Simulation summary

## Ga2Al2B3As7 (space group I-4m2)
DFT-PBEsol results
ΔE_f: -0.04 eV per atom

## ordered Hf0.5Zr0.5SnS4 (space group C2/m), neutral S vacancy defect (Vac_S) (next to 2 Sn and 1 Zr), supercell of 24 atoms
DFT-HSE06 results
calculated max. energy gap near E_F: 0.445 eV
calculated ε(lowest unoccupied) − ε(highest occupied): 0.000 eV

## HfZr3SeTe7 (space group Pm), neutral Te vacancy (site 5 of 7), 24-atom cell
rVV10 results
near-Fermi-level density of states (DOS, window half-width ≈ 0.4 eV): 0.486 states/eV per atom

## Cs2MoOF5, (100)-oriented film, parent-cubic {110} orientation, thickness of about 10 Å, with replacement of the outermost fluorine by chlorine
DFT-HSE06 results
calculated bandgap energy: 2.91 eV

## K2AuSb (space group Cmcm), Se incorporated on the Sb sublattice (Se_Sb), 1 of 8 replaced
optB88-vdW results
calculated max. energy gap near E_F: 0.591 eV
calculated ε(lowest unoccupied) − ε(highest occupied): 0.000 eV

## Ti5Pd(110) surface (space group P4/mmm), slab thickness = 8.2 Å
BLYP results
near-Fermi-level density of states (DOS, window half-width ≈ 0.2 eV): 1.267 states/eV per atom

## YRhGa (space group Pnma)
r2SCAN+SOC results
near-Fermi-level density of states (DOS, window half-width ≈ 0.4 eV): 0.562 states/eV per atom

## Hf2PtGa2 (space group C2/m), (100) surface, 9.0 Å film
DFT-PBEsol results
work function Φ: 4.28 eV

## Mg2Cd3STe4 (space group Cm)
DFT-HSE06 results
calculated max. energy gap near E_F: 2.014 eV
calculated ε(lowest unoccupied) − ε(highest occupied): 2.014 eV

## Ta8W (space group I4/mmm), neutral N interstitial, 27-atom cell
BLYP results
near-Fermi-level density of states (DOS, window half-width ≈ 0.4 eV): 1.032 states/eV per atom

## Mg5Pd4Ni(110) surface (space group P4/mmm), slab thickness = 8.5 Å
BEEF-vdW results
work function Φ: 4.14 eV

## Co2Ge3(010) surface (space group C2/c), slab thickness = 9.9 Å
BEEF-vdW results
remark: doubtful: it includes the strain energy of another functional's geometry
surface energy: 1.10 J/m2

## La3Pt4 (space group R-3), Ca substituting for La, 1 in 12
DFT-r2SCAN results
substitution energy E_sub: 0.64 eV

## HfPt4Se10 (space group P-3m1), neutral Hf-on-Pt antisite (Hf_Pt) (site 1 of 2), supercell of 45 atoms
HSE06+D3(BJ) results
near-Fermi-level density of states (DOS, window half-width ≈ 0.4 eV): 0.104 states/eV per atom

## PtTe5 (space group Cmmm)
HSE12 results
calculated bandgap energy: 0.00 eV

## Sr3Lu4O9 (space group R3), Zr incorporated on the Lu sublattice (Zr_Lu) (site 3 of 4), 1 of 8 replaced
DD-RSH-CAM results
calculated max. energy gap near E_F: 4.207 eV
calculated ε(lowest unoccupied) − ε(highest occupied): 1.845 eV
net spin magnetic moment per cell: 1 Bohr magnetons
highest spin moment of any atom: 0.059 Bohr magnetons

## Co3NiPt4Se16 (space group P1)
SOGGA results
remark: doubtful: it includes the strain energy of another functional's geometry
CoPtSe4–NiPtSe4 mixing energy (P1 endmembers as reference): -4.540 meV per atom

## LaAuCuGa2(110) surface (space group P4/nmm), slab thickness = 6.5 Å
SOGGA results
work function Φ: 3.75 eV

## LaRuSbO6 (space group P312)
MACE-MPA-0 (machine-learned potential) results
remark: without LO-TO splitting
highest Γ-point phonon frequency: 627 cm^-1

## ZrIBr2 (space group Cmcm)
rev-vdW-DF2 results
near-Fermi-level density of states (DOS, window half-width ≈ 0.4 eV): 0.645 states/eV per atom

## CdHg2S2Se (space group C2), Sb incorporated on the Se sublattice (Sb_Se), 1 of 4 replaced
r2SCAN+D3(BJ) results
substitution energy E_sub: 1.36 eV

## KScIn2Br6 (space group R3), Pb substituting for In (site 2 of 2), 1 in 6
DFT (LDA) results
net spin magnetic moment per cell: 0.985 Bohr magnetons
highest spin moment of any atom: 0.404 Bohr magnetons

## indium orthovanadate (space group Cmcm), Na incorporated on the In sublattice (Na_In), 1 of 6 replaced
DD-r2SCANH results
remark: doubtful
calculated max. energy gap near E_F: 3.295 eV

## Ca6Ir6AlGa2 (space group Immm)
DFT-PBEsol results
ΔE_f: -0.54 eV per atom